| Compound | Symmetry | Case | Method | Remark | Surface energy γ [J m⁻²] |
|---|---|---|---|---|---|
| (0001)-oriented Ho₂Ir₃Tm₂ surface | R3̄m | - | r²SCAN | - | 0.94 |
| (100)-oriented AsMgPSn surface | I2₁2₁2₁ | - | r²SCAN | - | 0.79 |
| SbS2 | P21 | (010) surface | r2SCAN+rVV10 | - | 0.25 |
| (101̄4)-oriented B₂BaO₇Sb₂ surface | R32 | - | r²SCAN | - | 0.45 |
| AgHg2BSe4 | I-4 | (211) surface | r2SCAN+rVV10 | - | 0.40 |
| (411)-oriented Ca₄Rh₃ surface | I4̄3d | - | r²SCAN | perhaps lowered by a distortion | 0.39 |
| (201)-oriented NaSe₄Sn₃ surface | Cmmm | - | r2SCAN+rVV10 | - | 0.31 |
| (0001)-oriented Ga₃InSe₄ surface | P6₃mc | - | r2SCAN+rVV10 | - | 0.13 |
| Nb2V3Si4 | P21/c | (30-2) surface | r²SCAN | - | 2.24 |
| Rb3NaCr2O8 | P-3m1 | (10-11) surface, no spin | r²SCAN | - | 0.36 |
| (211)-oriented defect zincblende P₄Si₃ surface | - | - | r²SCAN | may be polar | 1.02 |
| (111)-oriented CaGa₂O₄ surface | P2₁/c | - | r²SCAN | - | 1.25 |
| (001)-oriented Ca₂NaO₆Os surface | P2₁ | - | r²SCAN | - | 0.78 |
| (213̄1)-oriented Be₂O₄Si surface | R3̄ | - | r²SCAN | - | 1.41 |
| (021)-oriented Cu₂Se₂SnTe₂Zn surface | C2 | - | r2SCAN+rVV10 | - | 0.51 |
| (100)-oriented elpasolite AgBiCl₆Cs₂ surface | - | - | r2SCAN+rVV10 | - | 0.32 |